GdHBrF in R-3m
functional: r2SCAN+rVV10
hole effective mass in the ab plane: 2.4 m_0
m_h* along c: 1.4 m_0

C7H2BrCl2N in P2_1/c
functional: r2SCAN+rVV10
hole effective mass at 7° from the normal to the bc plane: 3.3 m_0
hole effective mass m_h* at 7° from [001]: 16 m_0

K2BaCdAs2 in Pmc2_1
functional: r2SCAN+rVV10
hole effective mass along a: 0.54 m_0
m_h* along c: 0.98 m_0
b-axis hole effective mass: 18 m_0

CsAlTe3 in P21/c
functional: r2SCAN+rVV10
hole effective mass at 2° from the normal to the bc plane: 0.73 m_0
b-axis hole effective mass: 0.88 m_0
hole effective mass m_h* at 2° from [001]: 2.6 m_0

Mg3TcH7 in P6_3/mmc
functional: r2SCAN meta-GGA
hole effective mass in the ab plane: 4.3 m_0
m_h* along c: 4.7 m_0

Cs5CuO2Se in P4/mmm
functional: r2SCAN+rVV10
hole effective mass in the ab plane: 1.9 m_0

LiBeF3 in C2/c
functional: r2SCAN meta-GGA
hole effective mass along [10−1]: 2.0 m_0
b-axis hole effective mass: 19 m_0
effective mass of holes at 25° to the ab-plane normal: 22 m_0

BaCoNpO5 in C2/c
functional: r2SCAN+U
b-axis hole effective mass: 1.9 m_0
hole effective mass at 14° from the a axis: 2.7 m_0
effective mass of holes at 14° to the ab-plane normal: 2.9 m_0

C19H16ClNO3 in P2_1
functional: r2SCAN+rVV10
b-axis hole effective mass: 14 m_0
hole mass along an axis tilted 13° from [101]: 42 m_0

TaMoO4 in I4_1md
functional: r2SCAN+U
hole effective mass in the ab plane: 1.8 m_0
m_h* along c: 0.91 m_0

Nb2Pd3S8 in Pbam
functional: r2SCAN meta-GGA
m_h* along c: 1.1 m_0
hole effective mass along a: 1.1 m_0
b-axis hole effective mass: 1.9 m_0

Sr(OH)Br·4H2O in P-1
functional: r2SCAN+rVV10
effective mass of holes at 9° to the ab-plane normal: 1.7 m_0
hole effective mass at 9° from the a axis: 17 m_0